Calculations on an O atom (bonded to 2 Ga and 1 Zn; 2.57 Å from the defect) at an O vacancy holding two H (charge 0; as two H on metals; the missing O was bonded to 1 In, 1 Ga and 1 Zn; nearest metals Zn at 2.6 Å, In at 2.6 Å, Ga at 2.7 Å, Zn at 2.9 Å and Zn at 3.2 Å) in amorphous InGaZnO4 of low density (5.53 g/cm³) with LAK on r2SCAN geometries (remark: such values missed their lab check; a learned potential made the glass) yield an oxygen-17 quadrupolar coupling C_Q of 4.96 MHz.